Simulation summary

ordered ZnSe0.8Te0.2 in Imm2 by hybrid DFT (HSE06) → theoretical smallest direct gap 2.051 eV